DFT results

* Mn5Ge2Si [Cmcm]: DFT (r2SCAN) density 6.90 g/cm³, energy above competing phases 4 meV/atom, cohesive energy 3.82 eV/atom, states at Fermi level 0.38 per eV per atom
* Cm2Mo3Si4 [P21/c]: DFT-PBE largest atomic moment 6.51 μB, magnetisation 1.00 T, size of the spin polarisation at Fermi level 3 %, lead of parallel spins over the best other order 4 meV per magnetic atom
* LiBiTe2 [P3m1]: r2SCAN+rVV10 density 6.11 g/cm³, energy above competing phases 25 meV/atom, cohesive energy 2.88 eV/atom
* CaAl2C2 [P-3m1]: DFT (r2SCAN) density 3.02 g/cm³, cohesive energy 5.26 eV/atom
* Rb2CoF6 [Fm-3m]: r2SCAN+U density 3.82 g/cm³, energy above competing phases -69 meV/atom
* ScAlSe3 [R3c]: DFT (r2SCAN) formation energy -1.38 eV/atom
* CoNiBe6 [P4/mmm]: DFT (r2SCAN) shear modulus 95 GPa, Young's modulus 236 GPa
* trilithium bismuthide [P63/mmc]: DFT (r2SCAN) density 4.53 g/cm³, energy above competing phases -77 meV/atom, cohesive energy 2.39 eV/atom [measured: Li3Bi (Fm-3m): density 5.03 g/cm³ (X-ray density)]